1. α-cristobalite silicon dioxide, (100)-oriented surface, 7.5 Å slab: HSE06 electron affinity 1.77 eV; vs experiment: SiO2 (amorphous): electron affinity 0.9 eV (300 K, approximate)
2. Sc4InN5 (space group Immm), (010) surface, 9.0 Å film: LDA electron affinity 3.57 eV
3. hexagonal tungsten(VI) oxide (space group P6/mmm), (11-20)-oriented surface, 12.4 Å slab: HSE06 electron affinity 6.19 eV; vs experiment: WO3 (P21/c): electron affinity 6.4 eV
4. CdTiBr3Cl3, 2D sheet: PBE electron affinity 5.63 eV